Calculated properties

At the r²SCAN+rVV10 level, a surface O atom (bonded to H and Zr, and to Al of the adsorbate; 0.2 Å above the adsorbate-free surface's top heavy atom) beside intact adsorbed AlMe2Cl on hydroxylated monoclinic ZrO2(-111) surface (4.5 bridging OH/nm²) (coverage 0.75 per nm²) (remark: partly dissociated, with a bond stretched by over 18%; a bond of the surface opens) shows an O–H bond length of 0.96 Å, an O–Zr bond length of 2.16 Å and a substrate–adsorbate bond distance d(O–Al) of 1.90 Å.
According to r²SCAN+rVV10, an O atom (in OH; bonded to H, and to 2 Pt of the surface) of the adsorbed product of the step H2O → OH* + H* (H2O dissociates at a bond to H) on clean Pt(111) surface (coverage 0.94 per nm²) (remark: the program warned about the relaxation's electronic state; the product may have lower forms) has an O–H bond length of 0.97 Å, an oxygen–platinum bond distance to the surface of 2.13 Å and a height above the topmost non-hydrogen atom of the adsorbate-free surface of 1.6 Å.
According to r²SCAN+rVV10, a surface O atom (bonded to H and 2 Zn; 1.9 Å below the adsorbate-free surface's top heavy atom) beside reacted hexafluoroacetylacetone (enol) (split into C5HF6O2 (on Zn) and H (on O)) on fluorinated wurtzite ZnO(10-10), with 11.9 F per nm² (coverage 0.75 per nm²) (remark: the surface is metastable, as it has a lower form; other products may be lower) has an O–H bond length of 0.97 Å, a smallest bond length d(O–Zn) of 1.95 Å and a maximum O–Zn bond length of 1.99 Å.